First-principles data

crystal  symmetry  case  method  result
ordered Sr0.5Ba0.5RuO3  Fm-3m  (001) in-plane biaxial strain of -4.5%  DFT (PBE)  density of states within about 0.2 eV of the Fermi energy 0.726 states/eV per atom; total energy per atom referenced to zero strain 48.09 meV per atom; average in-plane stress (σxx + σyy)/2 (tensile > 0) -12.36 GPa
rock-salt NbC  Fm-3m  -  DFT (PBEsol)  density of states within about 0.2 eV of the Fermi energy 0.357 states/eV per atom; ⟨vF⟩ 8.196 10⁵ m/s
TiMoSeS  P3m1  -  DFT-LDA  density of states within about 0.2 eV of the Fermi energy 0.664 states/eV per atom; ⟨vF⟩ 3.918 10⁵ m/s
Cu6InBi  Pmm2  (001) in-plane biaxial strain of +1.2%  DFT (PBEsol)  density of states within about 0.2 eV of the Fermi energy 0.300 states/eV per atom